First-principles data

Task: estimate the one-shot HSE06 on r²SCAN+rVV10 orbitals and geometries result for a vacuum-separated Hf0.5Zr0.5O2 (011) slab containing 8 cation layers and constructed from the monoclinic structure (space group P21/c) (alternating Hf and Zr planes, 1×2 supercell, clean surfaces) (remark: not checked against measurements).
Answer: surface energy (mean of both faces) 1.55 J/m² and energy relative to the bulk monoclinic (P21/c) phase 453.5 meV per cation

Q: What does r²SCAN+rVV10 give for a free-standing (100) slab of tetragonal (P42/nmc) ZrO2 with 7 cation layers (Miller indices referred to a 3.6 × 3.6 × 5.2 Å cell, clean surface) (remark: not checked against measurements)?
A: The surface energy (mean of both faces) is 1.74 J/m², the energy relative to the bulk monoclinic (P21/c) phase is 640.9 meV per cation, the energy of the crystal that it was cut from relative to the bulk monoclinic (P21/c) phase is 60.9 meV per cation and the magnitude of the difference between its faces' vacuum levels is 0.01 eV.

Q: What does PBEsol on r²SCAN+rVV10 geometries give for a vacuum-separated HfO2 (010) slab containing 6 cation layers and constructed from the monoclinic structure (space group P21/c) (without adsorbed species) (remark: not checked against measurements)?
A: The surface energy (mean of both faces) is 1.48 J/m², the energy relative to the bulk monoclinic (P21/c) phase is 405.1 meV per cation and the magnitude of the difference between its faces' vacuum levels is 0.00 eV.

Q: What does one-shot HSE06 on r²SCAN+rVV10 orbitals and geometries give for a free-standing (001) film of 10 cation layers cut from rutile (P42/mnm) TiO2 (2×2 cell, with 4 × (O replaced by NH) on each face per 84 Å² cell) (remark: not checked against measurements)?
A: The surface energy (mean of both faces, relative to the crystal and free NH3 and H2O at 0 K) is 2.06 J/m² and the energy change from the bare film (per O replaced by NH, taking up NH3 and giving off H2O, negative if favorable) is 0.980 eV.